DFT results

MS1 gives a Pb dopant on an In site in In2N6Sc3Y in P-3m1 (on 1 of 8 sublattice sites) (remark: doubtful: it includes the strain energy of another functional's geometry) a substitution energy of 2.82 eV.